Computed values

r2SCAN+rVV10 run on adsorbate-free W(110), F atom (bonded to H, and to W of the surface) of intact adsorbed HF, coverage 0.88 per nm² (remark: at best metastable, as a reacted form is lower) finished: d_F-H = 0.96 Å, bond length between adsorbate F and surface W = 2.38 Å, height along the surface normal, measured from the adsorbate-free slab's topmost heavy atom = 2.4 Å